Sc incorporated on the Si sublattice paired with a C interstitial in 4H-silicon carbide (4H host, defect with charge 0 and Cs point-group symmetry) was studied in r²SCAN, where its bond length r(C–C) in the defect center equals 1.298 Å and its total magnetic moment (spin contribution) equals 1 μB.
C incorporated on the O sublattice paired with C incorporated on the O sublattice in o-hafnium oxide [Pca2_1, #29] (q = +1, 4-coordinate O site, point group C1) was studied in RPBE at r²SCAN's lattice, where its bond length r(C–C) in the defect center equals 1.323 Å.